Computed values

At the optB88-vdW//rev-vdW-DF2 level, the reaction CC(O)CO* → CC(C)O* + O* on Mo(111) (remark: the same calculation in rev-vdW-DF2 missed its lab check) shows a transition-state energy relative to the adsorbed reactant of 0.81 eV.
According to RPBE//rev-vdW-DF2, the surface reaction HCOO_ads → CO2_ads + H_ads on single-crystal Ru(0001) has a transition-state energy relative to the adsorbed reactant of 0.86 eV.